{"compound": "Ga2SSeTe", "space_group": "Cc", "system": "Se-site As (As_{Se}), substitution level 1/6", "method": "DFT (r2SCAN)", "substitution energy [eV]": 1.76}